First-principles data

r2SCAN ΔSCF predicts that an O atom (of a hydroxyl; neighbours In at 2.13 Å (which has 6 O), In at 2.29 Å (6 O), In at 2.31 Å (5 O); H at 0.989 Å; 0.99 Å from the defect) at interstitial H (charge +1; as a hydroxyl; nearest metals In at 2.3 Å, In at 2.6 Å, In at 2.7 Å, In at 2.7 Å and Ga at 3.0 Å) in amorphous In-Ga oxide (In:Ga = 2:1) (remark: a learned potential made the glass; without the cell's charged background, about 0.2 eV higher per unit of positive charge) has a ΔBE(O 1s) relative to the O mean in the defect-free film of 1.14 eV.
DFT-r2SCAN predicts that an O atom (bonded to 1 In and 3 Ga; 3.20 Å from the defect) at interstitial H (charge +1; as a hydroxyl; nearest metals Ga at 2.5 Å, In at 2.6 Å, Ga at 2.6 Å, Ga at 2.7 Å and In at 2.8 Å) in non-crystalline In-Ga oxide of metal composition In:Ga = 1:5 (remark: such values missed their lab check; a learned potential made the glass) has a ¹⁷O NMR quadrupolar coupling parameter C_Q of 5.25 MHz and an EFG tensor asymmetry of 0.11.
r2SCAN+rVV10 gives a shorted capacitor of wurtzite Al0.86B0.14N (0001) between Al(111) electrodes (8 cation planes thick, ordered alloy with zigzag chains of the rarer cation, fcc Al strained to fit the film, abrupt single-domain model) (remark: not checked against measurements; the electrode is strained by up to 5.2%; an electrode reconstructed) an out-of-plane zero-field polarization of the structure at the film center, relative to the layered hexagonal phase of 138.4 μC/cm2, an electric displacement at the centre of the film of 138.5 μC/cm2 and an ε_zz at the film center (relative to bulk at the same in-plane lattice) of 0.1 %.
r2SCAN ΔSCF on r2SCAN+rVV10 geometries predicts that a surface In atom (bonded to 5 O, and to N of the adsorbate; 1.3 Å below the adsorbate-free surface's top heavy atom) beside the adsorbed product of the step O-H* + SiH2(NEt2)2 → O-SiH2(NEt2)* + HNEt2 on OH-terminated bixbyite In2O3(111) with a bridging OH density of 3.4 nm⁻² (surface coverage 0.56 nm⁻²) (remark: its lab check passed, but had no case like this; its calibration, in a metal, may not carry over; the product may have lower forms) has an In 3d5/2 BE (vs. E_vac of the adsorbate-free surface, one-point calibration to experiment) of 448.45 eV.
r2SCAN molecular dynamics predicts that the recoil ejection of HfF from the surface of rearranged form of amorphous HfO2 with F, then modified (O replaced by 2 F: 0.8 per nm²) (one trajectory at 0 K in a 1.19 nm² cell, HfF recoiling as a unit along the outward normal with 16.41 eV, having 2 Hf-O and 5 Hf-F bonds to the surface and its Hf 1.77 Å under the highest atom) (remark: may be off, as the trajectory didn't conserve energy well; a learned potential made the glass) has an off-normal angle of the HfF5 trajectory as it gets clear of the surface of 10 degrees, an E_∥ of HfF5 as it clears the surface of 0.14 eV, a rotation-vibration kinetic energy of the HfF5 fragment as it breaks free of the surface of 1.25 eV, a substrate kinetic energy as HfF5 escapes from the surface of 1.40 eV and a maximum atomic displacement in the slab as the HfF5 clears the surface of 1.03 Å.
transition-state theory on RPBE with r2SCAN+rVV10's prefactor predicts that a single Co adatom on the Mo(110) surface whose outermost layer is one-quarter Sb (remark: not checked against measurements; the adatom is metastable, as it's lower once it enters or rearranges the surface; functionals disagree on its spin; the added element's arrangement is assumed; the prefactor is assumed, and may be tenfold off) has a rate per path of the adatom exchange mechanism with a surface-layer atom at 25 °C of 1.7e+08 s⁻¹, a rate per path of the adatom exchange mechanism with a surface-layer atom at 100 °C of 1.1e+09 s⁻¹, a rate per path of the adatom exchange mechanism with a surface-layer atom at 250 °C of 9.9e+09 s⁻¹ and a rate per path of the adatom exchange mechanism with a surface-layer atom at 400 °C of 3.3e+10 s⁻¹.
rev-vdW-DF2 on r2SCAN+rVV10 geometries predicts that one Ne atom in La2Si2O7 in non-crystalline form (at one cell's bottleneck, in a ring of 3 La, 1 Si and 4 O atoms, centred 1.3 Å from the nearest atom of the undisturbed glass, closest contact Ne to O 2.42 Å) (remark: not checked against measurements; a learned potential made the glass; bonds of the glass change; a structure isn't fully relaxed) has a diffusion barrier (highest point on the lowest-barrier path through the glass, relative to the lowest-energy site) of 1.64 eV.
optB86b-vdW on r2SCAN geometries gives dissolved Li in PtAl2 in Fm-3m (rich limits set by the pure elements or spontaneous vacancies, ignoring other compounds) (remark: the same calculation in r2SCAN missed its lab check) a Pt-rich equilibrium activation enthalpy of diffusion via V_Al, with its most stable site as the zero of energy of 1.90 eV and an activation energy for Al-vacancy-mediated diffusion at equilibrium under Al-rich conditions, referenced to the most stable site of 3.27 eV.
HSE06 on r2SCAN geometries predicts that an O atom (bonded to 2 Ga and 1 Zn; to 1 In, 2 Ga and 1 Zn without the defect; 3.04 Å from the defect) at interstitial H (charge -1; as a hydroxyl; nearest metals Ga at 2.4 Å, In at 2.8 Å, In at 3.0 Å, In at 3.2 Å and Ga at 3.2 Å) in amorphous In-Ga-Zn-O (In:Ga:Zn = 3:2:1) (remark: such values missed their lab check; a learned potential made the glass; it may ionize in a larger cell; metals trap two of the electrons, and in HSE06 such forms are almost never as stable as charge +1; includes a lasting rearrangement of the glass) has a ¹⁷O NMR quadrupolar coupling parameter C_Q of -3.86 MHz.
r2SCAN on HSE06 geometries gives Re replacing Ga (ReGa) in monoclinic gallium sesquioxide (charge +2, spin 1, on the Ga site with 6 O at a mean 2.00 Å, about C1 symmetry, nucleus: Ga with 4 O at 1.82 to 1.87 Å, 3.4 Å from the atom with the most spin) (remark: the isotropic part lacks core polarization; in a test radical the isotropic part was over 25% off the all-electron value) a gallium-69 contact hyperfine constant of 32.2 MHz and a Ga-69 dipolar hyperfine constant A_dip (A∥ = A_iso + 2A_dip) of 1.94 MHz.
ωB97M-V/C-PCM//B3LYP-D4 gives the aqueous cleavage of the Ge-Si bond of Ge(SiH3)(OH)2-SiH3 (a cluster model of SiGe) by OH⁻ (no further explicit waters, etchant at 1 mol/L, associative path) (remark: this method missed its lab check; with so few waters the separated reactants lie too high, so the etchant seems too reactive) a ΔG of the product complex vs. separated reactants (25 °C) of -60.3 kJ mol⁻¹.
DD-r2SCAN predicts that C replacing O (CO) in hexagonal lanthanum sesquioxide in P-3m1, trigonal (total spin moment of 0 μB in the +4 charge state and 1 μB in the +3 charge state, with a metastable structure in the +4 charge state) (remark: one charge is never the lowest (negative U); the host also self-traps holes; such barriers missed their lab check, and real ones can be far lower) has a classical hole capture barrier at charge +3 from the configuration coordinate diagram of 0.55 eV and a non-radiative hole-capture barrier by Marcus theory, starting from charge state +3 of 0.55 eV.
DFT-r2SCAN gives an O atom (bonded to 4 Zn; 3.88 Å from the defect) at interstitial H (charge +1; as a hydroxyl; nearest metals Zn at 2.4 Å, Ga at 2.5 Å, In at 2.7 Å, In at 2.7 Å and In at 3.0 Å) in amorphous In-Ga-Zn oxide (In:Ga:Zn = 5:1:6) (remark: not checked against measurements; a learned potential made the glass; includes a lasting rearrangement of the glass; without the cell's charged background, about 0.2 eV higher per unit of positive charge; with the core hole its sign may differ) an initial-state O 1s core-level shift (CLS) from the mean O binding energy in the defect-free film of 0.02 eV and an initial-state O 1s core-level shift (CLS) from the same atom's binding energy in the pristine structure of -0.07 eV.
r2SCAN+rVV10//rev-vdW-DF2 predicts that Si2H6 adsorbed on Si-terminated CoSi2(111) precovered with 2.7 Me-amd per nm² (1.49 nm² cell, Me-amd: N,N'-dimethylacetamidinate) (remark: the same calculation in rev-vdW-DF2 missed its lab check on clean surfaces; the layer has a lower arrangement that the search missed; the clean surface's cell may differ in width) has a shift in adsorption energy vs. the clean surface (positive if weaker) of -0.11 eV.
harmonic transition-state theory on RPBE//rev-vdW-DF2 predicts that the reaction SiH3Cl* → SiH3* + Cl* on Si-terminated IrSi(011) (axes b < a < c) precovered with 5.1 F per nm² (1.57 nm² cell) has a log10 of the reverse rate constant in s⁻¹ at 300 °C, per site at unit coverages of -8.2 and a log10 γ (reaction probability per gas-phase collision with the surface, no blocking by the layer, 300 °C) of -23.6.
harmonic transition-state theory on r2SCAN+rVV10//rev-vdW-DF2 predicts that adsorbed SiCl4 → adsorbed SiCl3 + adsorbed Cl on Co/Si-terminated CoSi(100) bearing 2.6 acac ligands per nm² (1.56 nm² cell, acac: acetylacetonate) (remark: the same calculation in rev-vdW-DF2 missed its lab check on clean surfaces' barriers; the slab's lower magnetic state isn't used; may be too fast, as any rise to the separated fragments isn't counted) has a log10 of the forward rate coefficient in s⁻¹ at 200 °C of -5.2, a log10 of the forward rate coefficient in s⁻¹ at 300 °C of -2.0, a log10 of the forward rate coefficient in s⁻¹ at 400 °C of 0.2 and a log10 γ (reaction probability per gas-phase collision with the surface, no blocking by the layer, 300 °C) of -14.2.
PBEsol on HSE06 geometries predicts that the As–Mg complex (AsSi–MgSi) in 4H-carborundum (4H polytype, charge +1, spin 1, on the hexagonal site of Si and the quasi-cubic site of Si, about Cs symmetry, nucleus: Mg with 4 C at 2.07 to 2.13 Å, part of the defect, 2.13 Å from the atom with the most spin) has an e²qQ/h for ²⁵Mg of -7.68 MHz and a N↑ − N↓ in the atom's Voronoi cell of 0.083 electrons.
rev-vdW-DF2 with HSE06 band edges gives interstitial Ag (Ag(i)) in YAG (yttrium aluminium garnet) in Ia-3d, cubic (atoms exchanged with reservoirs of the pure elements) (remark: a lower state may be missing; not checked against measurements) a defect formation enthalpy with the Fermi energy at midgap of 5.78 eV and a ground-state defect charge for E_F − E_V = E_g/2 of 1 e.
r2SCAN+rVV10 gives antipolar orthorhombic Pbca ZrO2 with 3.12% uncompensated O vacancies on the O sites (epitaxially constrained to the polar phase's +2% biaxially strained (001) plane, in its own most stable orientation, Zr32O62 cell) an effective coordination number of zirconium of 6.5, a mean bond length of zirconium atoms of 2.160 Å, an effective coordination number of oxygen of 3.4 and a mean bond length of oxygen atoms of 2.158 Å.
r2SCAN+rVV10 predicts that the reaction Ni* + 2 Cl* + 2 HI(g) → NiI2(g) + 2 HCl(g) at the added Ni atom (originally bonded to 4 Cl) on NiCl2(10-14) with one added NiCl2 unit (1.44 nm² cell) (remark: this method missed its lab check on which materials etch; a lower magnetic state may exist) has an overall reaction energy per atom removed of 0.97 eV.
transition-state theory on RPBE with PBEsol's prefactor gives a single Mn adatom at a square-microfacet (A-type) step on the Hf(0001) surface (remark: the same calculation in r2SCAN+rVV10 missed its lab check on barriers; functionals disagree on its spin; the slab's magnetism may be an artefact; the prefactor is assumed, and may be tenfold off) a frequency per pathway of exchange descent at the step edge at 25 °C of 0.0034 s⁻¹, a frequency per pathway of exchange descent at the step edge at 100 °C of 3.0 s⁻¹, a frequency per pathway of exchange descent at the step edge at 250 °C of 6900 s⁻¹ and a frequency per pathway of exchange descent at the step edge at 400 °C of 510000 s⁻¹.
r2SCAN on HSE06 geometries gives the Hf–N complex (HfY–NO) in bixbyite yttrium sesquioxide (charge -1, spin 1/2, on the Y site with 6 O at a mean 2.28 Å, about C1 symmetry, nucleus: Hf with 1 N at 2.03 Å and 5 O at 2.09 to 2.35 Å, part of the defect, 3.58 Å from the atom with the most spin) (remark: hardly checked against measurements for such a metal; the isotropic part lacks core polarization) an isotropic hyperfine coupling constant of ¹⁷⁷Hf of 11.0 MHz and a ¹⁷⁷Hf anisotropic hyperfine parameter b (A∥ = a + 2b) of -0.11 MHz.
HISS + transition-state theory with r2SCAN prefactors predicts that fluorine interstitial (F_i) in amorphous In-Zn oxide with In:Zn = 1:3 (site average) (remark: a learned potential made the glass; not checked against measurements; a lower hop is often missed; one hop doesn't show how mobile it is) has a log10 ν for the lowest-barrier F move to another site, ν in s⁻¹, q = -1, at 100 °C of 1.8, a log10 ν for the lowest-barrier F move to another site, ν in s⁻¹, q = -1, at 250 °C of 5.0 and a log10 ν for the lowest-barrier F move to another site, ν in s⁻¹, q = -1, at 400 °C of 6.7.
RPBE predicts that Ag on Co's site in Co in Fm-3m (remark: this method missed its lab check) has a principal value of the isotropic elastic dipole tensor, P (positive = expansive) of 8.4 eV.
RPBE//r2SCAN+rVV10 gives the clean Rh(111) surface after uptake of 5.4 Br atoms/nm² (0.75 nm² supercell) (remark: r2SCAN+rVV10 missed its lab check on level shifts; r2SCAN+rVV10's magnetism here may be an artefact) an electron work function of 4.55 eV and a Φ(modified) − Φ(unmodified) of -0.44 eV.
RPBE//rev-vdW-DF2 gives AlH(CH3) adsorbed on Al-terminated γ-TiAl(110) precovered with 7.3 Br per nm² (supercell area of 1.37 nm²) (remark: the same calculation in rev-vdW-DF2 missed its lab check on clean surfaces; the surface itself rearranges; the layer rearranges into a lower form than its reference; an adsorbed state may be short-lived; the layer has a lower arrangement that the search missed; may include a further rebuilding of the surface) an E_form (ref. Al(s), CH4(g)) of 0.57 eV and a shift in adsorption energy vs. the clean surface (positive if weaker) of 0.55 eV.
DFT-r2SCAN predicts that an O atom (bonded to 1 In and 3 Zn; to 1 In and 4 Zn without the defect; 2.95 Å from the defect) at interstitial H (charge -1; as a hydroxyl; nearest metals Zn at 2.7 Å, In at 2.7 Å, Zn at 2.8 Å, Zn at 3.1 Å and Zn at 3.1 Å) in non-crystalline In-Zn oxide of metal composition In:Zn = 1:2 (remark: not checked against measurements; a learned potential made the glass; it may ionize in a larger cell; metals trap two of the electrons, and in HSE06 such forms are almost never as stable as charge +1; includes a lasting rearrangement of the glass; without the cell's charged background, about 0.2 eV higher per unit of positive charge; with the core hole its sign may differ) has an initial-state O 1s core-level shift (CLS) from the mean O binding energy in the defect-free film of 0.32 eV and an initial-state O 1s core-level shift (CLS) from the same atom's binding energy in the pristine structure of -0.25 eV.
BEEF-vdW on rev-vdW-DF2 geometries predicts that an ordered monolayer of the silanetriol C6H7F9O3Si (O-H* + R-Si(OH)3 → O-Si(OH)2R* + H2O, R = 1H,1H,2H,2H-perfluorohexyl) on hydroxyl-covered (0001) plane of α-phase Al2O3 with 15.3 × 10¹⁴ bridging OH groups per cm² (packing density 3.41 molecules/nm², 2 per supercell) (remark: this kind of calculation missed its lab check; such changes were mostly too negative; the silanes aren't cross-linked) has a change in work function after coating, taken as the vacuum-level step with band bending neglected of 1.34 eV.
r2SCAN+rVV10 predicts that InMe3 adsorbed on bare Ni(100) (coverage 1.04 per nm², intact) (remark: this method missed its lab check; at best metastable, as a reacted form is lower in r2SCAN+rVV10) has an adsorption energy (negative if bound) of -0.77 eV.
binary-encounter-Bethe (BEB) theory on G0W0 levels//ωB97X-D3(BJ) predicts that gaseous Mg(OH)(OiPr) (name: hydroxo(isopropoxo)magnesium) (remark: not checked against measurements) has an electron energy E_max at peak ionization cross section of 76 eV.
DFT-r2SCAN predicts that the O–O complex (OAs–OAs) in zincblende aluminium arsenide (charge state +2) has a Bader effective charge of an individual Al atom at a distance of 1.2 Å from the defect center of 2.20 e, a ⟨q_Bader⟩ over 4 Al atoms at 2.7 Å from the defect centre of 2.08 e, a ⟨q_Bader⟩ over 2 As atoms at 3.1 Å from the defect centre of -1.98 e, a ⟨q_Bader⟩ over 2 As atoms at 3.5 Å from the defect centre of -1.95 e, a ⟨q_Bader⟩ over 3 As atoms at 4.3 Å from the defect centre of -1.96 e and a ⟨q_Bader⟩ over 2 Al atoms at 5.0 Å from the defect centre of 1.90 e.
TASK gives O interstitial near the SiO2–Si(110) interface (1.2 Å into the Si from interface 2, bonded to 2 Si at charge 0, bonded to 2 Si at charge -2) (remark: one site in one model; shallow levels aren't counted) a most stable charge state over the full Si bandgap of 0.00 e.